{"formula": "76.9SnO2-9.9Ga2O3-13.2HfO2 glass (mol%)", "xc": "r²SCAN", "remark": "a learned potential made the glass", "low-frequency dielectric constant": 15.3}
{"formula": "Hf0.64Al0.36O0.728N0.728 glass", "xc": "r²SCAN with HSE06's shift", "remark": "a learned potential made the glass", "calculated optical band gap Eg from the Tauc plot [eV]": 3.47, "refractive index at 633 nm": 2.300}
{"formula": "Si0.58Al0.33Sr0.09O1.122N0.415 glass", "xc": "r²SCAN with HSE06's shift", "remark": "a learned potential made the glass", "calculated optical band gap Eg from the Tauc plot [eV]": 5.43, "refractive index at 633 nm": 1.707}
{"formula": "Ge27Si20Te53 glass", "xc": "HSE06", "remark": "a learned potential made the glass", "calculated Eg (without band tails) [eV]": 1.44}
{"formula": "amorphous Al57Zr22Hf21 oxide", "xc": "r²SCAN", "remark": "a learned potential made the glass", "low-frequency dielectric constant": 13.2}
{"formula": "Ge50Sb11Se39 glass", "xc": "r²SCAN", "remark": "a learned potential made the glass", "low-frequency dielectric constant": 23.5}
{"formula": "amorphous Si65Na30Mg5 oxide", "xc": "r²SCAN with HSE06's shift", "remark": "a learned potential made the glass", "calculated optical band gap Eg from the Tauc plot [eV]": 5.94, "refractive index at 633 nm": 1.495}
{"formula": "44.9Al2O3-46.4SiO2-8.7ZrO2 glass (mol%)", "xc": "r²SCAN with HSE06's shift", "remark": "a learned potential made the glass", "calculated optical band gap Eg from the Tauc plot [eV]": 5.92, "refractive index at 633 nm": 1.634}
{"formula": "amorphous Zr36Ti27Hf22Y15 oxide", "xc": "r²SCAN+rVV10", "remark": "a learned potential made the glass", "mass density (ρ) [g/cc]": 5.888, "elastic modulus (E) [GPa]": 130, "average cation coordination number": 6.29, "average distance between bonded atoms [angstrom]": 2.108, "ΔE_form [eV per atom]": -3.61}
{"formula": "39.7Al2O3-47.3ZrO2-13Ta2O5 glass (mol%)", "xc": "r²SCAN", "remark": "a learned potential made the glass", "low-frequency dielectric constant": 15.2}
{"formula": "As27Ge18Si13Te34.4Se7.6 glass", "xc": "a learned potential", "mass density (ρ) [g/cc]": 4.687, "total atomic number density [atoms/nm³]": 32.49, "average coordination number": 2.926}
{"formula": "52SnO2-25ZnO-13ZrO2-10WO3 glass (mol%)", "xc": "r²SCAN", "remark": "a learned potential made the glass", "low-frequency dielectric constant": 15.9}
{"formula": "As24Ge24Se52 glass", "xc": "a learned potential", "mass density (ρ) [g/cc]": 4.272, "total atomic number density [atoms/nm³]": 33.64, "average coordination number": 2.741}
{"formula": "amorphous Mg59.5Si40.5 oxide", "xc": "a learned potential", "mass density (ρ) [g/cc]": 2.732, "total atomic number density [atoms/nm³]": 81.90, "average cation coordination number": 4.512}
{"formula": "42.3In2O3-20.3Al2O3-21.1ZrO2-16.3WO3 glass (mol%)", "xc": "r²SCAN+rVV10", "remark": "a learned potential made the glass", "mass density (ρ) [g/cc]": 5.823, "elastic modulus (E) [GPa]": 104, "average cation coordination number": 5.30, "average distance between bonded atoms [angstrom]": 2.038, "ΔE_form [eV per atom]": -2.43}
{"formula": "Ge36Ag5Te59 glass", "xc": "r²SCAN with HSE06's shift", "remark": "a learned potential made the glass", "refractive index at 1550 nm": 4.653}
{"formula": "amorphous Mo57Si31W12", "xc": "r²SCAN", "remark": "a learned potential made the glass", "mass density (ρ) [g/cc]": 9.474, "average coordination number": 12.4, "average distance between bonded atoms [angstrom]": 2.792, "ΔE_form [eV per atom]": -0.0284}
{"formula": "amorphous Si41B24Al18La17 oxide", "xc": "r²SCAN", "remark": "a learned potential made the glass", "low-frequency dielectric constant": 7.11}
{"formula": "59.6TiO2-17La2O3-23.4GeO2 glass (mol%)", "xc": "r²SCAN with HSE06's shift", "remark": "a learned potential made the glass", "calculated optical band gap Eg from the Tauc plot [eV]": 4.38, "refractive index at 633 nm": 2.118}
{"formula": "Hf0.81Al0.19O1.225N0.453 glass", "xc": "r²SCAN with HSE06's shift", "remark": "a learned potential made the glass", "calculated optical band gap Eg from the Tauc plot [eV]": 3.71, "refractive index at 633 nm": 2.244}
{"formula": "Si52C23H18B7 glass (1.902 g/cc)", "xc": "r²SCAN+rVV10", "remark": "a learned potential made the glass", "elastic modulus (E) [GPa]": 85.1, "average distance between bonded atoms [angstrom]": 2.082, "ΔE_form [eV per atom]": 0.275, "hydrostatic pressure [GPa]": -3.8}
{"formula": "42.9In2O3-27.1WO3-20ZnO-10SnO2 glass (mol%)", "xc": "r²SCAN+rVV10", "remark": "a learned potential made the glass", "mass density (ρ) [g/cc]": 6.875, "elastic modulus (E) [GPa]": 92.1, "average cation coordination number": 5.50, "average distance between bonded atoms [angstrom]": 2.078, "ΔE_form [eV per atom]": -1.89}
{"formula": "55HfO2-45ZrO2 glass (mol%)", "xc": "r²SCAN", "remark": "a learned potential made the glass", "low-frequency dielectric constant": 20.4}
{"formula": "41.7In2O3-15.7Ga2O3-28.3ZnO-14.2SnO2 glass (mol%)", "xc": "r²SCAN", "remark": "a learned potential made the glass", "low-frequency dielectric constant": 14.4}
{"formula": "Ga30Ge14As6Te50 glass", "xc": "r²SCAN with HSE06's shift", "remark": "a learned potential made the glass", "refractive index at 1550 nm": 3.659}
{"formula": "73.6SnO2-14.9In2O3-11.5ZnO glass (mol%)", "xc": "r²SCAN with HSE06's shift", "remark": "a learned potential made the glass", "refractive index at 633 nm": 2.103}
{"formula": "As46Ge23Se31 glass", "xc": "r²SCAN with HSE06's shift", "remark": "a learned potential made the glass", "refractive index at 1550 nm": 3.682}
{"formula": "81SiO2-19Y2O3 glass (mol%)", "xc": "r²SCAN+rVV10", "remark": "a learned potential made the glass", "mass density (ρ) [g/cc]": 3.313, "elastic modulus (E) [GPa]": 79.9, "average cation coordination number": 4.76, "average distance between bonded atoms [angstrom]": 1.919, "ΔE_form [eV per atom]": -3.24}
{"formula": "45ZnO-18.3In2O3-23.7WO3-13SnO2 glass (mol%)", "xc": "r²SCAN+rVV10", "remark": "a learned potential made the glass", "mass density (ρ) [g/cc]": 6.601, "elastic modulus (E) [GPa]": 89.6, "average cation coordination number": 5.18, "average distance between bonded atoms [angstrom]": 2.035, "ΔE_form [eV per atom]": -1.87}
{"formula": "59HfO2-15.6Al2O3-19.7ZrO2-5.8SiO2 glass (mol%)", "xc": "r²SCAN+rVV10", "remark": "a learned potential made the glass", "mass density (ρ) [g/cc]": 6.975, "elastic modulus (E) [GPa]": 138, "average cation coordination number": 5.78, "average distance between bonded atoms [angstrom]": 2.026, "ΔE_form [eV per atom]": -3.54}
{"formula": "As30Si24Te26Se20 glass", "xc": "r²SCAN+rVV10", "remark": "a learned potential made the glass", "mass density (ρ) [g/cc]": 4.223, "elastic modulus (E) [GPa]": 19.2, "average coordination number": 2.80, "average distance between bonded atoms [angstrom]": 2.458, "ΔE_form [eV per atom]": -0.0642}
{"formula": "In16As7Se77 glass", "xc": "r²SCAN+rVV10", "remark": "a learned potential made the glass", "mass density (ρ) [g/cc]": 4.882, "elastic modulus (E) [GPa]": 20.9, "average coordination number": 2.80, "average distance between bonded atoms [angstrom]": 2.562, "ΔE_form [eV per atom]": -0.185}